Calculated properties

formula  space group  system  functional  remark  result
delta-TiH₂  #225  ε = +2% along [110], all other strain components zero  r2SCAN  doubtful: the cells may differ in a second way, such as a distortion that only some of them made, so their differences needn't come from the stated change; without LO-TO splitting  highest zone-center phonon frequency 1327 cm⁻¹
Ni5Cu3In4  P3m1  at 12 GPa  TM  -  density of states within about 0.4 eV of the Fermi level 0.514 states/eV per atom